Computed values

Crystal, Symmetry, System, Functional, Result
orthorhombic CuLaCaSe2Te, Cmcm, "Pb_Cu center, 1 in 6", vdW-DF3-opt1, substitution energy 2.2 eV
HfNb2TiO8, Pmm2, "neutral Nb vacancy (site 1 of 2), 24-atom cell", rMS-RPBEl, density of states within about 0.4 eV of the Fermi level 0.472 states/eV per atom